Q: What does DFT-r2SCAN give for LaPd2SnBi (P4/nmm, #129)?
A: The plasma frequency ωp is 4.56 eV, the root mean square (RMS) electron velocity on the Fermi surface is 6.95 ×10⁵ m/s, the ρλ is 16.9 ×10⁻¹⁶ Ω m², the plasma frequency along the direction where it is lowest is 3.88 eV, the highest plasma frequency ωp in any direction is 4.87 eV and the best-axis ρλ is 14.5 ×10⁻¹⁶ Ω m².

Q: What does DFT-r2SCAN give for TiMn6Sn6 (P6/mmm, #191)?
A: The EFG Vzz (Ti) is 0.05 ×10²¹ V/m², the asymmetry parameter of the electric field gradient at Ti is 0.00, the magnitude of e²qQ/h at the Ti site is 0.288 MHz, the position of the highest-frequency peak in the titanium NQR spectrum is 0.062 MHz, the EFG Vzz (Mn) is -3.96 ×10²¹ V/m² and the asymmetry parameter of the electric field gradient at Mn is 0.36.

Task: estimate the DFT-r2SCAN result for SrTiIr (P4/nmm).
Answer: reflectance at a wavelength of 450 nm 42 %, reflectance at a wavelength of 550 nm 38 %, reflectance at a wavelength of 633 nm 49 % and reflectance at a wavelength of 650 nm 49 %

Q: What does r2SCAN+rVV10 give for Sr2HgUS5 (Cmc21, #36)?
A: The magnetic polarization J is 0.11 T.

Q: What does DFT-HSE06 give for Ba4PuS6 (R-3c)?
A: The calculated band gap is 2.24 eV.

Task: estimate the DFT-r2SCAN result for ThMgZn (P-62m).
Answer: ε′(633 nm) -20 and imaginary part of the dielectric constant at a wavelength of 633 nm 26

Q: What does DFT-r2SCAN give for La2Ni3RhP4 (P-4m2)?
A: The La 5d projected DOS at the Fermi level (states/eV per La atom) is 0.23, the La 4f projected DOS at the Fermi level (states/eV per La atom) is 0.061, the Ni 3d projected DOS at the Fermi level (states/eV per Ni atom) is 0.39, the Rh 4d projected DOS at the Fermi level (states/eV per Rh atom) is 0.56 and the P 3p projected DOS at the Fermi level (states/eV per P atom) is 0.19.

Q: What does DFT-r2SCAN give for BiO2 (bismuth dioxide) (P42/mnm, #136)?
A: The unscreened intraband plasma energy is 3.64 eV, the energy of the lowest plasmon mode is 1.54 eV, the width of the transparency window above the plasmon is 0.76 eV, the solar absorptivity of the opaque material is 65 %, the VLT (10 nm film) is 86 % and the hyperbolic bandwidth is 0.00 eV.

Q: What does r2SCAN+rVV10 give for RbKAu2Te2 (P-3m1, #164)?
A: The solar absorptivity of the opaque material is 74 %, the VLT (10 nm film) is 66 %, the hyperbolic bandwidth is 0.00 eV and the mean imaginary dielectric constant ε₂ due to interband transitions at wavelengths of 800 to 2500 nm is 6.8.

Task: estimate the DFT-r2SCAN result for FeCu2 (I4/mmm).
Answer: magnetic moment at the Fe site 2.94 Bohr magnetons and magnetic moment at the Cu site 0.03 Bohr magnetons

Q: What does DFT-r2SCAN give for ScPd8Bi2 (Immm, #71)?
A: The atomic volume is 17.6 Å3/atom.

Task: estimate the r2SCAN+rVV10 result for Ba4SiI4 (C2/m, #12).
Answer: minimum Ba–Si interatomic distance 3.20 Å and minimum Ba–I interatomic distance 3.50 Å

Q: What does DFT-r2SCAN give for Ca2Ag3Al (P63/mmc, #194)?
A: The elastic stiffness constant C11 is 110 GPa, the elastic stiffness constant C12 is 41.9 GPa, the elastic stiffness constant C13 is 38.5 GPa, the elastic stiffness constant C33 is 107 GPa and the elastic stiffness constant C44 is 25.5 GPa.

Q: What does r2SCAN shifted to the HSE06 gap give for K4Ru(NO2)6 (potassium hexanitroruthenate(II)) (R-3, #148)?
A: The ordinary index no at 589 nm (E ⊥ c) is 1.80 and the RI at 589 nm (along c) is 1.79.

Task: estimate the DFT-r2SCAN result for CaCu5-type NdPt5 (remark: 4f levels left out).
Answer: bandgap calculated with spin–orbit coupling (SOC) 0.00 eV

Task: estimate the r2SCAN+U shifted to the HSE06 gap result for K3VF6 (C2/m, #12).
Answer: lowest photon energy with direct absorption coefficient α_dir ≥ 1 μm⁻¹ 7.41 eV, calculated blueshift of the absorption onset from the bandgap 3.71 eV, lowest photon energy with direct absorption coefficient α_dir ≥ 10 μm⁻¹ 7.66 eV, α at 589 nm (direct transitions only) 0.00 per μm and photovoltaic efficiency limit of a 0.5 μm film from direct optical transitions 0.1 %